| Crystal | System | Theory | Result |
|---|---|---|---|
| Cl-passivated Si(001)-(2×1) | reaction SiH2(g) + Cl* → SiH2Cl* (insertion in a surface bond) at a surface Ge atom next to Ge, 2.36 nm² supercell | r2SCAN+rVV10 | bond distance of the new Si-Ge bond in the product state 2.39 Å; bond distance of the new Si-Cl bond in the product state 2.04 Å |
| H-passivated Ge(001)-(2×1) | reaction SiH2Cl2(g) + H* → SiH2Cl* + HCl(g) (exchange with a surface group; the two bonds swap partners) at a surface Ge atom, 2.56 nm² supercell | r2SCAN+rVV10 | bond distance of the new Si-Ge bond in the product state 2.37 Å |